drift-diffusion with the PBEsol/HSE06 barrier gives the ZrN/HfO2 (2.3 nm)/SiO2 (0.7 nm) stack with 1 Ti and 1 Zr in the cap plane, 3 vacancies in the oxygen plane, 4 vacancies in the contact plane and 3 O in the second plane a Vth of -0.179 V. r2SCAN+rVV10 gives a (001)-oriented surface of tetragonal lanthanum oxytelluride (I4/mmm) a surface energy per unit area of 0.88 J/m². r²SCAN predicts that triclinic AuCsI4O12 (P-1) has an E_f of -0.42 eV/atom. HSE06 predicts that orthorhombic Cs2HfO3 (Cmcm) has a calculated minimum direct band gap of 5.40 eV, a D_calc of 6.27 g/cc and an E_compound − E_competing phases of -59 meV/atom. r2SCAN+rVV10 predicts that LaH3 (Fm-3m) has an E_f of -0.70 eV/atom. r²SCAN predicts that a (110)-oriented surface of orthorhombic AcGaSi (Pmma) has a surface energy per unit area of 0.92 J/m². r²SCAN gives tetragonal AlH4O4Rb (I-4) a V/N of 12.2 Å³/atom. r2SCAN+rVV10 predicts that a (110)-oriented surface of cubic AsNSr3 (Pm-3m) has a surface energy per unit area of 0.73 J/m². r²SCAN gives rhombohedral Ga20Lu9O48Sc3 (R32) a V/N of 11.1 Å³/atom. r²SCAN predicts that orthorhombic potassium pentafluorobismuthate(III) (Cmcm) has an E_f of -2.83 eV/atom. r²SCAN gives rhombohedral CuF6Nb (R-3) a net magnetization of 0.00 Bohr magnetons per atom. r²SCAN predicts that GaN: GaN with 1 Si added and 2 Ga removed, in charge state −2, structure ce1e17 has an energy relative to the starting structure of -0.55 eV. r²SCAN predicts that orthorhombic Ir2LaPa (Pmmn) has a calculated E_g of 0.00 eV. PBE gives a (100)-oriented surface of cubic WZr (Pm-3m) a surface energy per unit area of 2.03 J/m². r²SCAN predicts that tetragonal CaH4Rb2 (I4/mmm) has an E_compound − E_competing phases of 4 meV/atom. r²SCAN gives triclinic GaInS3 (P-1) a net magnetization of 0.00 Bohr magnetons per atom.